Simulation summary

Compound & Symmetry & Method & Workfunction [eV] \\
\hline
B4 La1 Mo1 (0 1 0) & #55 & r2SCAN & 3.27 \\
B6 Rh1 Zr2 (2 3 1) & #55 & r2SCAN & 4.30 \\
B8 Ir8 K5 (0 0 1) & #139 & r2SCAN+rVV10 & 2.74 \\
Ca2 Ge3 Th3 (11$\bar{2}$2) & #193 & PBEsol & 3.14 \\